## delta-molybdenum mononitride in No. 186, +1.6% (0001) biaxial strain, out-of-plane dimension fixed
DFT-LDA results
electronic DOS in a window of about ±0.4 eV centered on the Fermi energy: 0.384 states/eV per atom

## MoFeB in No. 69
DFT-LDA results
electronic DOS in a window of about ±0.4 eV centered on the Fermi energy: 0.822 states/eV per atom
maximum spin magnetic moment on a single atom: 1.472 Bohr magnetons